First-principles data

At the r2SCAN+rVV10 level, a surface Ir atom (bonded to O and 9 Ir, and to Co of the adsorbate; 1.1 Å below the adsorbate-free surface's top heavy atom) beside reacted CoCp(CO)2 (split into C6H5CoO (on Ir) and CO (on Ir)) on Ir(111)-(2×2) with 0.25 ML of O in fcc sites (at a coverage of 0.98/nm²) (remark: other products may be lower) shows an Ir–O bond length of 2.05 Å, a shortest Ir-Ir bond distance of 2.63 Å, a d_max(Ir–Ir) of 2.79 Å and an Ir(surface)-Co(adsorbate) bond distance of 2.52 Å.